Q: What does HSE06 give for trigonal NaCaVCl6 (P-31c, trigonal)?
A: The calculated band gap is 3.0 eV.

Task: estimate the r2SCAN result for orthorhombic SrCeZn4 (Imm2, orthorhombic).
Answer: calculated band gap 0.0 eV

Task: estimate the GW (G0W0@r2SCAN) result for triclinic SrY2Si3O10 (P-1, triclinic).
Answer: calculated band gap 8.0 eV

Q: What does r2SCAN give for tetragonal Ti2RuGe2 (P4/mbm, tetragonal)?
A: The calculated band gap is 0.0 eV.

Q: What does HSE06 give for triclinic YbMoO4Cl (P-1, triclinic)?
A: The calculated band gap is 3.5 eV.

Q: What does HSE06 give for monoclinic LiAgYCl5 (C2/c, monoclinic)?
A: The calculated band gap is 5.0 eV.

Task: estimate the HSE06 result for monoclinic K2TiO2S (C2/c, monoclinic).
Answer: calculated band gap 3.8 eV

Q: What does r2SCAN+rVV10 give for triclinic C4H12CaO10 (P-1, triclinic)?
A: The calculated band gap is 4.8 eV.

Q: What does r2SCAN+U give for monoclinic Ca2VO4 (P2_1/c, monoclinic)?
A: The calculated band gap is 1.2 eV.

Q: What does r2SCAN+rVV10 give for monoclinic Ti2VTe4 (C2/m, monoclinic)?
A: The calculated band gap is 0.0 eV.

Q: What does HSE06 give for monoclinic Fe(SO4)F (C2/c, monoclinic)?
A: The calculated band gap is 3.9 eV.

Task: estimate the r2SCAN result for Ca4Ag3Al (Pmm2).
Answer: calculated band gap 0.0 eV